monoclinic ZrO2 (P21/c), Au on Zr's site, charge +2, spin 1/2, about C1 symmetry by DFT-HSE06 => total spin-up minus spin-down population of the Au atoms 0.00 electrons, total spin-up minus spin-down population of the O atoms 1.04 electrons, total spin-up minus spin-down population of the Zr atoms -0.04 electrons